At the rVV10 level, a two-dimensional (2D) nanosheet of monoclinic ordered BiSbSe₀.₅Te₂.₅ in Pm (layer count 2) (remark: doubtful) shows a valence band maximum below the vacuum level of 5.1 eV.